{"formula": "CuCd2InS4", "sg": "I-42m", "xc": "the study of doping limits (r²SCAN, against HSE06's band edges)", "n-type Fermi-level limit below E_C [eV]": -0.05, "lowest Fermi level attainable by p-type doping, referenced to the VBM [eV]": 0.57, "lower of the n-type and p-type doping limits [eV]": -0.05}
{"formula": "Sr2Mg16In", "sg": "R3m", "xc": "r2SCAN", "volume [A^3/atom]": 25.6}
{"formula": "TaHf₅Ge₄", "sg": "P4/m, no. 83", "xc": "r2SCAN", "total magnetic moment per atom [μ_B/atom]": 0.00}
{"formula": "WLuN₃", "sg": "R3c, no. 161", "xc": "r2SCAN", "density [g/cm3]": 11.02, "energy relative to competing phases [meV per atom]": 49, "cohesive energy (E_coh) [eV atom⁻¹]": 6.47}
{"formula": "Al₂Cu₂TeS₃", "sg": "C2, no. 5", "xc": "r2SCAN", "density [g/cm3]": 4.14, "energy relative to competing phases [meV per atom]": 46, "cohesive energy (E_coh) [eV atom⁻¹]": 4.05}
{"formula": "Ca5ZnO6", "sg": "C2/m", "xc": "G0W0 from r²SCAN", "calculated E_g^QP (G₀W₀) [eV]": 5.81}
{"formula": "PrPd2As2", "sg": "I4/mmm", "case": "(116) surface", "xc": "r2SCAN", "workfunction [eV]": 3.78}
{"formula": "A15 PtMo₃(210) surface", "xc": "r²SCAN+rVV10", "surface formation energy [J m⁻²]": 3.26}
{"formula": "AlTc₂Ti₃", "sg": "P-3m1, no. 164", "xc": "r2SCAN", "mean surface energy of the equilibrium morphology [J m⁻²]": 2.56, "percentage area of the main crystallographic form in the equilibrium habit [%]": 23.7, "flatness of the Wulff polyhedron": 1, "particle elongation (Gibbs–Wulff construction)": 1, "Wulff shape sphericity Ψ": 0.97, "formation energy ΔE_f for a 5 nm crystallite [eV atom⁻¹]": -0.302}
{"formula": "AlGaSb₂(11-20) surface", "sg": "R3m, no. 160", "xc": "the study of adsorption in HSE06 (starting from r²SCAN+rVV10's structures)", "remark": "at this coverage", "HSE06 adsorption energy of H [eV]": 0.48}
{"formula": "MgCd3S4", "sg": "Pmn21", "xc": "r²SCAN+rVV10", "total magnetic moment per atom [μ_B/atom]": 0.00}
{"formula": "AlZr₂Ge(010) surface", "sg": "P2₁/m, no. 11", "xc": "r2SCAN", "remark": "on (010), next to Zr", "H₂ dissociation barrier relative to the adsorbed molecule at the r2SCAN level [eV]": 0.05, "transition-state energy E_TS for dissociative adsorption of H₂ (r²SCAN) [eV]": -0.35}
{"formula": "δ-V₂LiO₅", "sg": "Cmcm, no. 63", "xc": "r2SCAN", "formation enthalpy [eV atom⁻¹]": -2.57}
{"formula": "CaS₃O₁₀(001) surface", "sg": "P2₁/c, no. 14", "xc": "r2SCAN", "surface formation energy [J m⁻²]": 0.17}
{"formula": "In₂Mg₄La", "sg": "P4₂/mnm, no. 136", "xc": "r2SCAN", "total magnetic moment per atom [μ_B/atom]": 0.00}
{"formula": "anti-ThCr2Si2-type BiCe₂O₂(001) surface", "xc": "r²SCAN+rVV10", "workfunction [eV]": 5.20}
{"formula": "Rb8Ta6O19", "sg": "I4/m", "xc": "HSE06", "calculated smallest direct band-gap energy E_g,dir [eV]": 5.04}
{"formula": "Al₃Nd₂Ge", "sg": "Pmm2, no. 25", "xc": "r²SCAN+rVV10", "bulk elastic modulus [GPa]": 76}
{"formula": "ZrCu₂Te₃(40-1) surface", "sg": "C2/m, no. 12", "xc": "PBEsol", "workfunction [eV]": 4.40}
{"formula": "Al₃ScN₄", "sg": "Pm, no. 6", "xc": "G0W0 from r²SCAN", "calculated E_g^QP (G₀W₀) [eV]": 5.36}
{"formula": "YCrO4", "sg": "I41/amd", "xc": "r2SCAN", "largest atom-resolved magnetic moment [μB]": 0.80, "magnetic polarization J [T]": 0.15, "energy of the lowest non-ferromagnetic order relative to the ferromagnetic state [meV per magnetic atom]": 16}
{"formula": "ZnAg₂SiSe₄", "sg": "Pc, no. 7", "xc": "r²SCAN+rVV10", "volume [A^3/atom]": 23.8}
{"formula": "AgHg2InTe4", "sg": "I-42m", "case": "neutral Te vacancy, Te-rich", "xc": "r²SCAN+rVV10", "energy of formation [eV]": 1.74}
{"formula": "NaNi4As3", "sg": "P4/mmm", "case": "(001) surface, no spin", "xc": "r2SCAN", "surface formation energy [J m⁻²]": 0.51}